Si₇C [Amm2], (001)-plane biaxial strain: -3.6%, cell clamped out of plane
functional: LDA
density of states within about 0.2 eV of the Fermi level: 0.120 states/eV per atom

GeCrTe3, sheet
functional: r2SCAN
net magnetic moment: 0.60 μB per atom